First-principles data

compound  symmetry  method  formation energy from the elements [eV/atom]
K4TlInCl6  C2/m  MACE-MPA-0 (machine-learned potential)  -1.7